crystal	case	theory	remark	⁷¹Ga quadrupolar coupling constant C_Q [MHz]
InGaZnO₄ (amorphous, quench rate = 3 K/ps)	Ga atom (bonded to 4 O at 1.82 to 1.87 Å), defect-free quenched configuration #8	LAK on r²SCAN geometries	such values missed their lab check; a learned potential made the glass; the sign means little, as η is near 1	-13.6